DFT results

With r2SCAN, we obtain for interstitial H atom in the vicinity of the a-HfO2/a-Al2O3 interface (on the a-Al2O3 side, 1.9 Å from interface 2, bonds: 1 O at charge +1, 2 Hf at charge -1) (remark: one site in one model; shallow levels aren't counted; its depth differs with its charge) a stable charge with the Fermi level at the VBM of amorphous HfO2 of 1 e and a stable charge with the Fermi level at the CBM of amorphous HfO2 of -1 e.
With r2SCAN, we obtain for interstitial H atom in the vicinity of the a-HfO2/a-SiO2 interface (on the a-SiO2 side, 4.0 Å from interface 2, bonds: 1 O at charge +1, 1 Si at charge -1) (remark: one site in one model; shallow levels aren't counted; includes a wider rearrangement of the stack; its depth differs with its charge) a stable charge with the Fermi level at the VBM of amorphous HfO2 of 1 e and a stable charge with the Fermi level at the CBM of amorphous HfO2 of -1 e.